First-principles data

LaMg$_{2}$Bi$_{2}$ [No. 164]; r²SCAN; net magnetic moment 0.00 μB per atom
SrMnBiF [No. 129]; r²SCAN; net magnetic moment 0.00 μB per atom
BaRhBi$_{2}$ [No. 63]; PBEsol; net magnetic moment 0.00 μB per atom
Al3CrO6 [R3]; r2SCAN+U; net magnetic moment 0.00 μB per atom